Simulation summary

* Fe2HfGe (Fm-3m): DFT-HSE06 calculated direct gap Eg^dir 1.65 eV, calculated band-gap energy (incl. SOC) 0.69 eV
* K₂Ca₂PoO₆ (C2/m): DFT-HSE06 calculated direct gap Eg^dir 3.45 eV, calculated band-gap energy (incl. SOC) 3.25 eV, calculated direct gap Eg,dir with spin-orbit coupling included 3.48 eV
* Ce₂SiI₂ (P3̄m1): DFT-HSE06 calculated direct gap Eg^dir 0.62 eV
* Ba₂VF₈ (C2/m): r2SCAN+U calculated direct gap Eg^dir 1.35 eV
* KAg2Hg2F7 (Imm2): DFT-HSE06 calculated direct gap Eg^dir 2.15 eV, calculated band-gap energy (incl. SOC) 1.97 eV, calculated direct gap Eg,dir with spin-orbit coupling included 2.04 eV
* C₃₆H₃₄N₂ (P1̄): DFT-HSE06 calculated direct gap Eg^dir 2.91 eV, calculated band-gap energy (incl. SOC) 2.87 eV
* Ba₂AgAlS₄ (P2₁/c): DFT-HSE06 calculated direct gap Eg^dir 3.02 eV, calculated band-gap energy (incl. SOC) 3.01 eV
* Li₃LaSe₃ (R3̄): DFT-HSE06 calculated direct gap Eg^dir 3.65 eV, calculated band-gap energy (incl. SOC) 3.31 eV, calculated direct gap Eg,dir with spin-orbit coupling included 3.60 eV
* Ca₅Ru₂N₆ (C2/c): DFT-HSE06 calculated direct gap Eg^dir 0.47 eV, calculated band-gap energy (incl. SOC) 0.35 eV, calculated direct gap Eg,dir with spin-orbit coupling included 0.47 eV
* Rb₂CaHgF₆ (Fm3̄m): DFT-HSE06 calculated direct gap Eg^dir 5.68 eV, calculated band-gap energy (incl. SOC) 5.19 eV, calculated direct gap Eg,dir with spin-orbit coupling included 5.54 eV
* Hg₃SiSe₂F₆ (P3̄m1): r2SCAN+rVV10 calculated direct gap Eg^dir 3.41 eV, calculated band-gap energy (incl. SOC) 3.07 eV
* Zr₆SnO₂F₂₂ (P6₃mc): DFT-r2SCAN calculated direct gap Eg^dir 5.17 eV, calculated band-gap energy (incl. SOC) 5.16 eV
* C₁₄H₁₂BNO₈ (P1̄): r2SCAN+rVV10 calculated direct gap Eg^dir 3.65 eV
* K₈SnSb₄ (Fd3̄m): DFT-HSE06 calculated direct gap Eg^dir 0.86 eV, calculated band-gap energy (incl. SOC) 0.67 eV, calculated direct gap Eg,dir with spin-orbit coupling included 0.68 eV
* Rb₂NbF₆ (P3̄m1): DFT-r2SCAN calculated direct gap Eg^dir 0.93 eV
* Pb₄CmF₁₁ (R3m): DFT-HSE06 calculated direct gap Eg^dir 5.91 eV, calculated band-gap energy (incl. SOC) 4.66 eV